gas-phase dissociation AlMe3(PMe3)⁺ → AlMe3 + PMe3⁺ | ωB97M-V//ωB97X-D3(BJ) (remark: not checked against measurements) | D(0 K) 0.93 eV
anion dissociation (SnH3(SiH3)⁻ → SnH2(SiH3) + H⁻, gas phase) | ωB97M-V//ωB97X-D3(BJ) (remark: not checked against measurements; the ion is at best metastable) | D(0 K) 2.32 eV
the gas-phase dissociation ZrCpCl2⁻ → ZrCpCl⁻ + Cl | ωB97M-V//ωB97X-D3(BJ) (remark: not checked against measurements; a ground state's spin is unsure) | D(0 K) 5.42 eV
gas-phase dissociation TiCl2(OtBu)⁻ → TiCl2 + OtBu⁻ | ωB97M-V//ωB97X-D3(BJ) (remark: not checked against measurements) | D(0 K) 4.18 eV
Co(OH)⁺(g) → Co(g) + OH⁺(g) | ωB97M-V//ωB97X-D3(BJ) (remark: not checked against measurements) | D(0 K) 8.69 eV
fragmentation of gas-phase SO2(OH)⁺ to OH⁺ and neutral SO2 | ωB97M-V//ωB97X-D3(BJ) (remark: not checked against measurements) | D(0 K) 4.55 eV
dissociation of Te(NH2)⁺ into Te⁺ and NH2 in the gas phase | ωB97M-V//ωB97X-D3(BJ) (remark: not checked against measurements; a ground state's spin is unsure) | D(0 K) 3.07 eV
gas-phase dissociation BBr3(NCMe)⁺ → BBr3 + MeCN⁺, NCMe: acetonitrile | ωB97M-V//ωB97X-D3(BJ) (remark: not checked against measurements) | D(0 K) 3.52 eV
Mg(SiH3)Cl⁻(g) → MgCl(g) + SiH3⁻(g) | ωB97M-V//ωB97X-D3(BJ) (remark: not checked against measurements) | D(0 K) 1.92 eV
gas-phase dissociation TiCl3(OEt)⁻ → TiCl3⁻ + OEt | ωB97M-V//ωB97X-D3(BJ) (remark: not checked against measurements; a structure keeps a stray imaginary mode) | D(0 K) 4.05 eV
gas-phase dissociation RuMeF3⁻ → RuMeF2 + F⁻ | ωB97M-V//ωB97X-D3(BJ) (remark: not checked against measurements) | D(0 K) 3.08 eV
gas-phase dissociation Te(SiMe3)F⁺ → TeF⁺ + SiMe3 | ωB97M-V//ωB97X-D3(BJ) (remark: not checked against measurements) | D(0 K) 4.10 eV
gas-phase dissociation Ta(NEt)Br3⁺ → TaBr3 + NEt⁺ (rearranged) | ωB97M-V//ωB97X-D3(BJ) (remark: not checked against measurements; a ground state's spin is unsure) | D(0 K) 3.93 eV
gas-phase dissociation AsEt2⁺ → AsEt⁺ + C2H5 | ωB97M-V//ωB97X-D3(BJ) (remark: not checked against measurements) | D(0 K) 3.41 eV
the gas-phase dissociation MoF(OH)⁺ → Mo(OH) + F⁺ | ωB97M-V//ωB97X-D3(BJ) (remark: not checked against measurements) | D(0 K) 14.97 eV
gas-phase dissociation InCl3(OMe2)⁺ → InCl3 + Me2O⁺ | ωB97M-V//ωB97X-D3(BJ) (remark: not checked against measurements) | D(0 K) 0.66 eV
the gas-phase dissociation TiCl2(OH)2⁺ → TiCl2(OH) + OH⁺ | ωB97M-V//ωB97X-D3(BJ) (remark: not checked against measurements) | D(0 K) 6.64 eV
the gas-phase dissociation SnMe3(OMe)⁺ → SnMe3 + OCH3⁺ (rearranged) | ωB97M-V//ωB97X-D3(BJ) (remark: not checked against measurements) | D(0 K) 2.09 eV
the gas-phase dissociation BBrI⁺ → BBr + I⁺ | ωB97M-V//ωB97X-D3(BJ) (remark: not checked against measurements) | D(0 K) 5.26 eV
anion dissociation (SnF2Cl⁻ → SnF2 + Cl⁻, gas phase) | ωB97M-V//ωB97X-D3(BJ) (remark: not checked against measurements) | D(0 K) 2.10 eV
gas-phase reaction RuF3⁻ → RuF2⁻ + F | ωB97M-V//ωB97X-D3(BJ) (remark: not checked against measurements) | D(0 K) 4.17 eV
gas-phase reaction RuCl(CO)⁻ → Ru(CO)⁻ + Cl | ωB97M-V//ωB97X-D3(BJ) (remark: not checked against measurements; unsure, as CCSD(T) disagrees) | D(0 K) 5.08 eV
gas-phase dissociation 2-C5F8⁻ → C2F5 + CF3CC⁻, parent molecule: octafluoro-2-pentyne | ωB97M-V//ωB97X-D3(BJ) (remark: not checked against measurements) | D(0 K) 2.23 eV
the gas-phase dissociation GeMeF3⁻ → GeF3⁻ + CH3 | ωB97M-V//ωB97X-D3(BJ) (remark: not checked against measurements) | D(0 K) 0.29 eV
the gas-phase dissociation Nb(NtBu)F⁻ → NbF + NtBu⁻ | ωB97M-V//ωB97X-D3(BJ) (remark: not checked against measurements; a ground state's spin is unsure) | D(0 K) 6.14 eV
cleavage of free SeHI⁺ into SeI and H with the charge retained on the H fragment | ωB97M-V//ωB97X-D3(BJ) (remark: not checked against measurements) | D(0 K) 7.44 eV
the gas-phase dissociation Sn(NH2)2⁺ → Sn(NH2) + NH2⁺ | ωB97M-V//ωB97X-D3(BJ) (remark: not checked against measurements) | D(0 K) 5.84 eV
reaction TaOF3⁺(g) → TaOF2⁺(g) + F(g) | ωB97M-V//ωB97X-D3(BJ) (remark: not checked against measurements) | D(0 K) 3.73 eV
gas-phase dissociation Al(nPr)Cl⁻ → Al(nPr) + Cl⁻ | ωB97M-V//ωB97X-D3(BJ) (remark: not checked against measurements) | D(0 K) 1.61 eV
the gas-phase dissociation GeH2(GeH3)⁻ → GeH(GeH3) + H⁻ | ωB97M-V//ωB97X-D3(BJ) (remark: not checked against measurements) | D(0 K) 3.76 eV
the gas-phase dissociation Sn(tBu)(NMe2)2⁻ → Sn(NMe2)2⁻ + tBu | ωB97M-V//ωB97X-D3(BJ) (remark: not checked against measurements) | D(0 K) 2.17 eV
gas-phase dissociation BBr3(SMe2)⁺ (in loosely held pieces) → BBr2(SMe2) + Br⁺ | ωB97M-V//ωB97X-D3(BJ) (remark: not checked against measurements; DFT may falsely share the charge between the ion's pieces) | D(0 K) 6.71 eV